Q: What does transition-state theory on ωB97M-V//r2SCAN+rVV10 give for the etch step (*Si)3Si(CH3) + H2O(g) → (*Si)3Si(OH) + CH4(g) (H2O replacing CH3) on Si(111), with one CH3 on each top Si atom (1.15 nm² cell) (remark: r2SCAN+rVV10 missed its lab check on barriers)?
A: The base-10 logarithm of the forward rate per unoccupied site in s⁻¹, from the gas at 1 Torr, 25 °C is -43.4, the base-10 logarithm of the forward rate per unoccupied site in s⁻¹, from the gas at 1 Torr, 250 °C is -23.9, the base-10 logarithm of the forward rate per unoccupied site in s⁻¹, from the gas at 1 Torr, 600 °C is -13.4 and the log10 k (k in s⁻¹) at 25 °C, starting from the adsorbed state is -36.6.

Task: estimate the GGA-PBEsol result for Co solute at the fcc Cu Σ3 (111)[1-10] STGB (coherent twin) (replacing Cu, 6.02 solute atoms per nm²) (remark: the solute's site lies off the boundary plane).
Answer: μ(Co solute) 1.28 μ_B

Task: estimate the ωB97X-D3(BJ) result for gaseous RhCl2⁺ (quintet, cation of: rhodium dichloride) (remark: a ground state's spin is unsure).
Answer: zero point energy (ZPE) 0.060 eV

Q: What does transition-state theory on rev-vdW-DF2//r2SCAN+rVV10 give for Mo(C6H6)2 adsorbed on a full inhibitor layer of (dimethylamino)trimethylsilane (bound by SiMe3(NMe2) + H* → SiC3H9* + C2H7N; 2.7 per nm²), less one molecule per cell, on amorphous Al2O3 with 7.2 OH per nm² (1.11 nm² cell) (remark: not checked against measurements; a structure isn't fully relaxed; one patch of a glass that a learned potential made; the slab has a lower form; with estimated vibrations)?
A: The molecular desorption activation energy from the local Arrhenius slope at 250 °C is 0.72 eV, the log10 of the rate coefficient for molecular desorption in s⁻¹ at 150 °C is 7.8, the log10 of the rate coefficient for molecular desorption in s⁻¹ at 250 °C is 9.5 and the log10 of the rate coefficient for molecular desorption in s⁻¹ at 350 °C is 10.6.

Q: What does r2SCAN+rVV10 give for isolated Sr atom on a suspended pristine 1H-MoSe2 monolayer (remark: this method missed its lab check)?
A: The E_sheet + E_free atom − E_sheet+atom at the most stable site is 1.46 eV, the energy at the top of the pass-through barrier, relative to the atom far from the sheet is 3.86 eV, the ΔE at the most stable site vs. bulk Sr is 0.52 eV and the energy of the penetration transition state referenced to bulk Sr is 5.84 eV.

Task: estimate the CCSD(T)//ωB97X-D3(BJ) result for dissociative ionization of gaseous MgClBr into MgCl + Br⁺ + 2 e⁻ by electron impact (remark: not checked against measurements).
Answer: 0 K thermochemical limit for the reaction 15.79 eV

Q: What does rev-vdW-DF2 give for the band of the Si-O stretch of OH bonded to Si (mixed with the motion of the slab's own bonds; the lower in wavenumber of 2 such; one mode per cell) at the reacting site before the step O-H* + SiMe3Cl → O-SiMe2Cl* + CH4 on amorphous SiO2 surface carrying 4.1 × 10¹⁴ OH/cm² (cell area 1.5 nm²) (remark: such values missed their lab check in r2SCAN+rVV10; one small patch, and a learned potential made the glass; less sure, as it couples to atoms that were held)?
A: The harmonic vibrational frequency is 897 cm^-1.

Task: estimate the rev-vdW-DF2 result for the reaction NO* → N* + O* on Mo/N-terminated β-Mo2N(001) (remark: not checked against measurements).
Answer: energy change of the surface reaction, each species adsorbed on its own -1.80 eV

Q: What does HISS give for O vacancy close to the Si(001)/HfO2 interface (in amorphous HfO2, 2.7 Å from interface 1 (HfO2 on the top Si(001) surface), site bonded to 3 Hf) (remark: one site in one model; a nearby site is lower; a lower state of another sort isn't counted; not converged with the cell's size; a lower structure may be missing; the same calculation in HSE06 missed its lab check)?
A: The U_eff (q = +1) is -0.30 eV.

Q: What does GGA-PBEsol give for LiRuSn4 (I4/mcm) (r2SCAN structure)?
A: The a-axis ρ₀λ figure of merit in the constant-mean-free-path approximation is 27.2 ×10⁻¹⁶ Ω m², the ρλ along the c axis at constant λ is 13.4 ×10⁻¹⁶ Ω m² and the ρλ product (constant mean free path, from the direction-averaged conductivity) is 20.2 ×10⁻¹⁶ Ω m².

Q: What does GGA-PBEsol give for Gd-substituted wurtzite GaN (16.7% cation-site substitution) ((0001) film, in-plane biaxial strain 0%, a single quasi-random Ga40Gd8N48 configuration) (remark: not checked against measurements)?
A: The unit-cell dimension a is 3.293 Å and the c-axis lattice parameter is 5.270 Å.

Task: estimate the RPBE-D3//r2SCAN+rVV10 result for CF2 adsorbed on hydroxylated monoclinic HfO2(001), with 7.6 bridging OH per nm² (coverage 0.95 per nm², intact) (remark: not checked against measurements; at best metastable, as a reacted form is lower in r2SCAN+rVV10).
Answer: E_slab+ads − E_slab − E_ads,free -0.92 eV

Q: What does scalar-relativistic r2SCAN give for the S–Bi pair (neutral atoms, isolated) (lowest state identified, negative values mean the bismuth end is negative)?
A: The μ(R = 0.3 Å) is 0.92 D, the μ(R = 0.35 Å) is 1.82 D, the μ(R = 0.4 Å) is 2.40 D, the μ(R = 0.45 Å) is 3.90 D, the μ(R = 0.5 Å) is 0.53 D and the μ(R = 0.6 Å) is -2.72 D.

Task: estimate the r²SCAN result for a Si atom (bonded to 4 O at 1.61 to 1.63 Å; 3.5 Å into the amorphous SiO2 from the electrode's outer plane) in a stack of amorphous HfO2 and amorphous SiO2 between TiN(001) electrodes with 1.7 more O per nm² (remark: one small model of the interface).
Answer: ground-state net Bader charge on the silicon atom 3.35 e and electron gain on the core-hole atom in bands within about 1 eV of the Fermi level 0.00

Task: estimate the rev-vdW-DF2 result for an adlayer of dmbd on Ru(10-11) (0.93 nm² cell, dmbd: 2,3-dimethylbutadiene) (remark: not checked against measurements).
Answer: E_ads per adsorbate at 1.1 nm⁻² (average, negative = bound) -2.74 eV, E_ads per adsorbate at 2.2 nm⁻² (average, negative = bound) -2.58 eV and E_ads per adsorbate at 3.2 nm⁻² (average, negative = bound) -2.00 eV

Q: What does transition-state theory on rev-vdW-DF2//r2SCAN+rVV10 give for the reaction BuPO3H2 → O2P(OH)Bu* + H* (by O-H scission; BuPO3H2 = butylphosphonic acid) on native copper oxide modeled as Cu2O(100) with 5.6 bridging OH nm⁻² (surface cell area 1.43 nm², p = 10 Pa) (remark: this method missed its lab check on sticking probabilities; a lower path may exist; the product can fall back, so it assumes a further step that takes 1 s; with estimated vibrations)?
A: The log10 of net reaction events per site per second at 150 °C, disregarding competing reactions is -0.2, the log10 of net reaction events per site per second at 250 °C, disregarding competing reactions is -3.3, the log10 of net reaction events per site per second at 350 °C, disregarding competing reactions is -5.5 and the log10 of net reaction events per site per second at 450 °C, disregarding competing reactions is -7.0.

Task: estimate the DFT-LDA result for Gd-substituted wurtzite AlN (8.33% cation-site substitution) ((0001) film, in-plane biaxial strain 0%, a single quasi-random Al44Gd4N48 configuration) (remark: the same calculation in r2SCAN+rVV10 missed its lab check).
Answer: electronic dielectric constant in the basal plane 4.84 and ε∞ (E ∥ c) 5.02

Q: What does transition-state theory on optB88-vdW//r2SCAN+rVV10 give for the reaction Hf(NMe2)4 → C8H23HfN4* + H* (by C-H scission; Hf(NMe2)4 = tetrakis(dimethylamido)hafnium) at a full inhibitor layer of hexamethyldisilazane (bound by SiMe3(NHSiMe3) → Si2C6H18N* + ½ H2; 2.0 per nm²), less one molecule per cell, on bare W(110) (1.48 nm² cell, gas at 10 Pa) (remark: not checked against measurements; other bonds change too; with estimated vibrations)?
A: The log10 of the rate constant of the reverse reaction in s⁻¹ at 250 °C is 1.9 and the log10 of the reaction probability per surface collision at 250 °C is -1.2.

Q: What does r2SCAN-D4//PBE0-D3(BJ) give for the gas-phase reaction SiF3(NHiPr) → SiHF3 + HN=CMe2 (remark: not checked against measurements)?
A: The one-step enthalpy of the transition state relative to the reactants at 298 K is 268.3 kJ/mol.

Q: What does DLPNO-CCSD(T)/CBS//B3LYP-D4 plus ωB97M-V/SMD solvation with no outer waters and a literature proton hydration energy give for [Zr(C2O4)(OH)2(H2O)3] = [Zr(C2O4)(OH)3(H2O)]⁻ + H2O + H⁺ in water (ligand, in any protonation state: oxalate) (remark: the same calculation in ωB97M-V/SMD missed its lab check; the method's mean absolute error on like measurements is 4.4 log units)?
A: The pKa value at 25 °C is 3.4.

Q: What does CCSD(T)//ωB97X-D3(BJ) give for the HfF3(NH3)⁺ + F + 2e⁻ channel in electron ionization of gaseous HfF4(NH3) (remark: not checked against measurements)?
A: The 0 K thermochemical limit for the reaction is 12.93 eV.

Q: What does r2SCAN-D4//ωB97X-D3(BJ) give for the gas-phase dissociative electron attachment e⁻ + TaF5(SMe2) → TaF5⁻ + Me2S (remark: not checked against measurements)?
A: The 0 K thermochemical limit for the reaction is -0.04 eV.

Q: What does HSE06 on r2SCAN+rVV10 geometries give for tetragonal (P42/nmc) Hf0.5Zr0.5O2 with Ca on 3.12% of the cation sites and compensating vacancies on 1.56% of the O sites (stress-free, one quasi-random Zr16Hf15CaO63 cell) (remark: not checked against measurements)?
A: The calculated Eg (counting any defect levels) is 5.64 eV.

Task: estimate the r2SCAN+rVV10 result for AlN (wurtzite), Hf content 12.5% of cation sites, compensating cation vacancies 4.17% of cation sites (zero external stress, single Al40Hf6N48 SQS cell, lowest-lying free (unconstrained) switching path found, 48-f.u. cell) (remark: not checked against measurements).
Answer: ferroelectric switching energy barrier 69.6 meV per formula unit